Calculations on Y4ZrN5 (I4/m) with DFT-PBEsol yield an elastic constant C33 of 396.0 GPa, an elastic constant C44 of 132.3 GPa, a Poisson's ratio (Hill average) of 0.203, a longitudinal speed of sound in a polycrystal of 7.755 km/s, a transverse speed of sound in a polycrystal of 4.735 km/s and an elastic Debye temperature of 651.2 K.
With PBEsol+DMFT, we obtain for TiCo5 (Cm) a largest lasting moment of a d shell in the paramagnet of 0.500 μB, a largest instantaneous moment of a d shell of 1.627 μB and a mass enhancement of the quasiparticles of 1.754.
Calculations on C5H5Br5 (P2_1/c) (external pressure of 2 GPa) with PBEsol0 yield a computed smallest direct gap of 5.479 eV.
Calculations on Ti3CoPt2Si3 (P3m1) (+2% biaxial strain in (0001), no Poisson relaxation) with DFT-r2SCAN yield a mean distance to the nearest neighbour of 2.493 Å, a shortest distance from Co to its first shell of neighbours of 2.433 Å and a longest distance from Co to its first shell of neighbours of 2.742 Å.
Calculations on Hf2SnGeO8 (Pmmm) with DFT-PBEsol yield a hole mass (harmonic mean over directions) of 1.687 m_e and an energy relative to the Immm order of 13.57 meV/atom.
With MACE-MPA-0 (machine-learned potential), we obtain for SrO2 (I4/mmm) (+2% uniaxial strain along [100], other dimensions held) an energy relative to the unstrained cell of 2.885 meV/atom and a uniaxial stress, positive in tension of 3.140 GPa.
With optB88-vdW, we obtain for Co5Al6 (Immm) (remark: doubtful: it includes the strain energy of another functional's geometry) an energy of formation of -0.56 eV per atom.
Calculations on Mn2Ag2AsS6 (C2/c) with MACE-MPA-0 (machine-learned potential) yield an energy of formation of -0.30 eV per atom.